Computed values

a (10-11)-oriented CaIr2O6 surface (space group P-31m) (thickness t = 6.6 Å) was studied in MVS, where its maximum atom-resolved spin moment equals 1.122 Bohr magnetons.
a (010)-oriented Au3In5Sb surface (space group Imm2) (thickness t = 13.9 Å) was studied in GGA-PBEsol, where its work function φ equals 4.3 eV.
Within HSE, the (100) surface of RhPt3 (space group I4/mmm) (5.8 Å film) is found to have a theoretical E_gap of 0.0 eV.
Within HSE, a (110)-oriented Ge3Si surface (space group I-42d) (7.9 Å layer with hydrogen surface passivation) is found to have a film thickness t between the outermost non-hydrogen atom centers of 5.946 angstrom and a minimum pair distance r_min (H atoms omitted) of 2.386 angstrom.